Computed values

| formula | space group | theory | average volume per atom [Å³/atom] |
|---|---|---|---|
| ScRhIr₂ | P4/mmm | r2SCAN+rVV10 | 14.8 |
| InTiPt₆ | P4/mmm | DFT (LDA) | 15.0 |